Computed values

At the r²SCAN+U level, CsTlPu2Cl8 [P2/m] shows a shortest Pu–Cl distance of 2.67 angstrom, a shortest Tl–Cl distance of 3.18 angstrom and a shortest Cs–Cl distance of 3.36 angstrom.